Computed values

Q: What does HSE06@PBE give for tetragonal Ga₃P₂As [I4̄m2]?
A: The calculated electronic band gap is 2.05 eV.

Task: estimate the RPBE result for the (10-10) surface of TaN [P-62m] (16.5 Å film) (remark: doubtful: it includes the strain energy of another functional's geometry).
Answer: surface energy per unit area 2.49 J/m2

Task: estimate the LDA result for orthorhombic HfTiGe₂Si₂(110) [F222] (film thickness 6.5 Å) (remark: doubtful: it includes the strain energy of another functional's geometry).
Answer: surface energy per unit area 1.89 J/m2

Q: What does PBEsol give for the point defect Si_Ge (site 1 of 2) in orthorhombic Ni₃Zn₃Ge₂ [Pmm2] (x_Si = 25%)?
A: The D(E) averaged from about 0.4 eV below to about 0.4 eV above E_F is 0.407 states/eV per atom.

Task: estimate the PBEsol+D4 result for the neutral point defect V_P (4-fold site) in monoclinic CuP₂ [P2₁/c] (P-rich limit, 24-atom supercell).
Answer: formation energy E_f 2.53 eV

Task: estimate the PBE result for a neutral Al-on-P antisite (next to 1 Ga and 3 In) in In4GaAlP6 [Pm] (24-atom cell, from the pure elements) (remark: doubtful).
Answer: formation energy E_f 2.35 eV

Task: estimate the PBEsol result for the (110) surface of fluorite-type LaH2 [Fm-3m] (5.9 Å film).
Answer: D(E) averaged from about 0.2 eV below to about 0.2 eV above E_F 0.391 states/eV per atom

Q: What does PBE give for the (11-20) surface of WN2 [P63/mmc] (7.3 Å film) (remark: doubtful: it includes the strain energy of another functional's geometry)?
A: The surface energy per unit area is 3.42 J/m2.

Q: What does LDA give for the (11-20) surface of ilmenite-type MgGeO3 [R-3] (7.4 Å film)?
A: The mean nearest-neighbour distance is 1.869 Å, the vertical distance between the film's topmost and bottommost nuclei is 6.635 Å and the minimum nearest-neighbour distance is 1.788 Å.

Q: What does PBE give for rhombohedral CdZn₄S₄Te(010) [R3m] (film thickness 4.0 Å)?
A: The ionization energy is 5.90 eV.

Q: What does PBEsol give for tetragonal Rb₂ClF [P4/mmm]?
A: The V/N is 29.8 Å³/atom.

Q: What does HSE06@PBE give for rutile HfO₂(100) [P4₂/mnm] (film thickness 4.9 Å)?
A: The electron affinity χ is 3.01 eV.
In the lab, HfO2 (phase not stated) shows an electron affinity of 2.5 eV.

Q: What does RPBE give for the (100) surface of FeNiB2 [Pmn21] (9.2 Å film) (remark: doubtful: it includes the strain energy of another functional's geometry)?
A: The surface energy per unit area is 2.72 J/m2.

Q: What does PBEsol give for orthorhombic ordered Mg₀.₅Zn₀.₅O [I2₁2₁2₁] (-1% biaxial strain in the (100) plane)?
A: The calculated largest eigenvalue gap in the neighborhood of the Fermi level is 1.929 eV and the calculated highest occupied to lowest unoccupied eigenvalue gap is 1.929 eV.
As measured, Mg0.5Zn0.5O (alloy) has a band gap of 4.5 eV (film).

Q: What does LDA give for the point defect Ga_Si (site 4 of 5) in monoclinic SnSi₅Ge₆ [Pm] (sublattice concentration 1/10) (remark: doubtful: it includes the strain energy of another functional's geometry)?
A: The substitution energy is 0.10 eV.

Q: What does PBE give for the neutral point defect V_Pd (5-fold site) in tetragonal SrPd₂As₂ [P4/nmm] (30 atoms/cell)?
A: The D(E) averaged from about 0.4 eV below to about 0.4 eV above E_F is 0.494 states/eV per atom.

Task: estimate the HSE06 result for H2FeO2 [P-3m1].
Answer: calculated electronic band gap 2.53 eV

Task: estimate the MACE-MPA-0 (machine-learned potential) result for luzonite Al₀.₂₅Ga₀.₇₅As [P4̄3m].
Answer: enthalpy of mixing ΔH_mix from the F4̄3m end members AlAs and GaAs -1.262 meV atom⁻¹

Task: estimate the LDA result for tetragonal RuNi(110) [P4/mmm] (film thickness 9.1 Å).
Answer: D(E) averaged from about 0.2 eV below to about 0.2 eV above E_F 1.526 states/eV per atom

Task: estimate the PBE result for trigonal Zn₃SSeTe [P3m1].
Answer: V/N 24.3 Å³/atom

Q: What does PBEsol give for hcp Ru(0001) (film thickness 10.7 Å) (remark: doubtful: it includes the strain energy of another functional's geometry)?
A: The surface energy per unit area is 3.13 J/m2.

Task: estimate the SCAN result for monoclinic Hf₂ZrSn₃N₈ [C2/m].
Answer: electron band mass 0.17 m0

Task: estimate the PBE result for monoclinic In₄AlP₄Sb(010) [Cm] (film thickness 6.3 Å).
Answer: calculated minimum direct band gap 0.798 eV

Q: What does revPBE give for a neutral Sn vacancy in SnSiGe2 [P3m1] (36-atom cell, from the pure elements) (remark: doubtful: it includes the strain energy of another functional's geometry)?
A: The formation energy E_f is 1.62 eV.